DFT results

compound & symmetry & theory & calculated smallest valence-to-conduction band gap at the same k-point [eV] \\
\hline
rhombohedral Ba$_{3}$La$_{4}$O$_{9}$ & #155 & r²SCAN0 & 5.305 \\